Ga2BiSbSe3Te3, sheet by PBEsol -> average distance from each atom to its closest neighbor 2.608 Å, out-of-plane distance between the outermost atoms 7.986 Å, a 3.989 Å, b-axis lattice constant 6.745 Å, mean radius of the first coordination shell around the gallium site 2.852 Å
SnGe2N4 (space group R3m, rhombohedral), +2.4% biaxial strain in the (0001) plane, other dimensions held by PBE -> average distance from each atom to its closest neighbor 2.036 Å, shortest N–neighbor distance in the first coordination shell 1.993 Å, d_max from N to its first coordination shell 2.184 Å
Cu5Ni5La2 (space group Amm2, orthorhombic), -4.5% biaxial strain in the (001) plane, other dimensions held by PBE -> average distance from each atom to its closest neighbor 2.472 Å, shortest Ni–neighbor distance in the first coordination shell 2.395 Å, d_max from Ni to its first coordination shell 2.982 Å
TaSrTe3 (space group P6_3/mmc, hexagonal), on the lattice of BaTaTe3 by PBEsol -> average distance from each atom to its closest neighbor 2.984 Å, ⟨dNN⟩ (Sr site, 12-fold coordination) 3.761 Å
SnCdSeTe (space group P4/mmm, tetragonal), on the lattice of PbSnSeTe by PBEsol -> average distance from each atom to its closest neighbor 3.094 Å, ⟨dNN⟩ (Cd site, 6-fold coordination) 3.104 Å
TiHf4N5 (space group I4/mmm, tetragonal), +1% biaxial strain in the (001) plane, other dimensions held by r2SCAN -> average distance from each atom to its closest neighbor 2.210 Å, shortest N–neighbor distance in the first coordination shell 2.143 Å, d_max from N to its first coordination shell 2.303 Å
Na9Ga4 (space group Cmcm), on the lattice of Na9Sn4 by r2SCAN -> average distance from each atom to its closest neighbor 2.983 Å, mean radius of the first coordination shell around the gallium site 3.109 Å
CaCl2 (space group Fm-3m, cubic), +3% biaxial strain in the (001) plane, other dimensions held by PBEsol -> average distance from each atom to its closest neighbor 2.926 Å, shortest Cl–neighbor distance in the first coordination shell 2.926 Å, d_max from Cl to its first coordination shell 2.926 Å
CrHg2O4, sheet by PBE (remark: doubtful) -> average distance from each atom to its closest neighbor 1.787 Å, out-of-plane distance between the outermost atoms 6.085 Å, a 5.341 Å, b-axis lattice constant 6.519 Å
V2Ba3O7 (space group I4/mmm, tetragonal), on the lattice of Ba3Zr2O7 by PBE -> average distance from each atom to its closest neighbor 2.174 Å, ⟨dNN⟩ (V site, 6-fold coordination) 2.042 Å
ZrHfO4 (space group C2/m, monoclinic), on the lattice of HfTiO4 by PBEsol -> average distance from each atom to its closest neighbor 1.986 Å, ⟨dNN⟩ (Zr site, 6-fold coordination) 2.025 Å
NbAlLu4O10 (space group Cc, monoclinic), +4.5% biaxial strain in the (001) plane, other dimensions held by PBE -> average distance from each atom to its closest neighbor 1.948 Å, shortest Al–neighbor distance in the first coordination shell 1.802 Å, d_max from Al to its first coordination shell 1.836 Å
Sn2VSrSi2 (space group Amm2, orthorhombic), on the lattice of SrTiSn2Si2 by PBEsol -> average distance from each atom to its closest neighbor 2.730 Å, ⟨dNN⟩ (V site, 7-fold coordination) 2.975 Å
half-Heusler BiCuMg (space group F-43m, cubic), +2.25% biaxial strain in the (110) plane, other dimensions held by PBEsol -> average distance from each atom to its closest neighbor 2.771 Å, shortest Bi–neighbor distance in the first coordination shell 2.770 Å, d_max from Bi to its first coordination shell 2.799 Å
MoS2, sheet, +1.6% uniaxial strain in its plane, at right angles to a shortest lattice vector, other dimensions held by PBE -> average distance from each atom to its closest neighbor 2.415 Å, out-of-plane distance between the outermost atoms 3.111 Å, shortest Mo–neighbor distance in the first coordination shell 2.415 Å, d_max from Mo to its first coordination shell 2.427 Å
TiO2 (space group P3_221, trigonal), on the lattice of SnO2 by PBE -> average distance from each atom to its closest neighbor 1.816 Å, ⟨dNN⟩ (Ti site, 4-fold coordination) 1.820 Å
NiO, sheet, +1.6% uniaxial strain in its plane, at right angles to a shortest lattice vector, other dimensions held by PBE -> average distance from each atom to its closest neighbor 1.933 Å, out-of-plane distance between the outermost atoms 0.000 Å, shortest O–neighbor distance in the first coordination shell 1.933 Å, d_max from O to its first coordination shell 1.933 Å
WVSSe3 (space group P3m1, trigonal), on the lattice of NbWSSe3 by rev-vdW-DF2 -> average distance from each atom to its closest neighbor 2.491 Å, ⟨dNN⟩ (V site, 6-fold coordination) 2.453 Å
PdCd3 (space group Pm-3m), on the lattice of ZrCd3 by PBEsol -> average distance from each atom to its closest neighbor 3.071 Å, ⟨dNN⟩ (Pd site, 12-fold coordination) 3.071 Å
Fe2CoMn (space group R3m), -1.5% biaxial strain in the (0001) plane, other dimensions held by PBE (remark: doubtful) -> average distance from each atom to its closest neighbor 2.435 Å, shortest Mn–neighbor distance in the first coordination shell 2.422 Å, d_max from Mn to its first coordination shell 2.479 Å
MgHgZnSe3 (space group P3m1), on the lattice of MgHgZnS3 by PBEsol -> average distance from each atom to its closest neighbor 2.585 Å, ⟨dNN⟩ (Se site, 6-fold coordination) 2.620 Å
Heusler InCo2Fe (space group Fm-3m, cubic), +2% uniaxial strain along [111], other dimensions held by PBEsol -> average distance from each atom to its closest neighbor 2.550 Å, shortest In–neighbor distance in the first coordination shell 2.559 Å, d_max from In to its first coordination shell 2.580 Å
Sn4S5Se3 (space group P3m1, trigonal), on the lattice of W4S5Se3 by PBE+D3(BJ) -> average distance from each atom to its closest neighbor 2.578 Å, ⟨dNN⟩ (Sn site, 6-fold coordination) 2.699 Å
GaYScN3 (space group P3m1, trigonal), on the lattice of ScInGaN3 by PBEsol -> average distance from each atom to its closest neighbor 2.202 Å, ⟨dNN⟩ (Y site, 6-fold coordination) 2.315 Å